First-principles data

Cu atom inserted into amorphous Ge₂As₃Se₅, charge state q = +2, electron chemical potential at midgap, average over the cells' most stable sites by r²SCAN+rVV10 on r²SCAN geometries (remark: not checked against measurements; a learned potential made the glass; the guest binds to a flaw of the glass in some cells; charge or spin leaves the guest in some cells) => solution energy with respect to elemental bulk Cu 1.02 eV, solution energy (atomic Cu reference) -3.11 eV
Al-Sc compound Al₃Sc (Pm-3m, No. 221), phosphorus interstitial, most favorable site, P coordination: 5 Al + 4 Sc, host Al off-lattice, referenced to PH₃ with H₂ as product by PBEsol on rescaled r²SCAN geometries (remark: not checked against measurements) => energy of solution ΔE_sol (ZPE not included) 1.85 eV, E_sol incl. r2SCAN ZPE 1.67 eV